1. KGa3 (space group I-4m2): r²SCAN+rVV10 net magnetization 0.00 Bohr magnetons per atom
2. ErTl₂ (space group Cmmm): r²SCAN (remark: 4f moments left out) net magnetization 0.00 Bohr magnetons per atom